First-principles data

Calculations on yttrium nickel borocarbide (YNi2B2C) (#139) with WC (remark: doubtful: it includes the strain energy of another functional's geometry) yield an enthalpy of formation of -0.57 eV atom⁻¹.

With rSCAN, we obtain for Ge3Si3N8 (#6) (remark: doubtful: it includes the strain energy of another functional's geometry) an enthalpy of formation of -0.75 eV atom⁻¹.

With MS2, we obtain for W2MoTi3Si3 (I4mm) (remark: doubtful: it includes the strain energy of another functional's geometry) an enthalpy of formation of -0.17 eV atom⁻¹.

Calculations on Mg2Zn3O5 (#44) with SevenNet-l3i5 (machine-learned potential) yield an enthalpy of formation of -1.91 eV atom⁻¹.